{"compound": "V5Cr", "space_group": "#65", "method": "r²SCAN", "heat of formation [eV atom⁻¹]": 0.02}